hexagonal LiAl2B6 (P6/mmm)
functional: SCAN
formation energy: -0.17 eV per atom